Crystal & Symmetry & System & Theory & Remark & ²⁷Al Fermi contact coupling A_iso [MHz] & b(²⁷Al) = (A∥ − A_iso)/2 [MHz] \\
\hline
wurtzite AlN & P63mc & vanadium (V, which isn't a vacancy) on Al's site, charge -1, spin 3/2, about C1 symmetry, nucleus: Al with 4 N at 1.84 to 1.91 Å, 3.14 Å from the atom with the most spin & r2SCAN on HSE06 geometries & the isotropic part lacks core polarization & 6.25 & 0.47 \\
θ-Al₂O₃ & #12 & magnesium replacing aluminum, charge +1, spin 1, on the Al site with 6 O at a mean 1.93 Å, about Cs symmetry, nucleus: Al with 4 O at 1.73 to 1.83 Å, 1.83 Å from the atom with the most spin, mean of 2 alike & HSE06 & the isotropic part lacks core polarization & -11.2 & 0.63 \\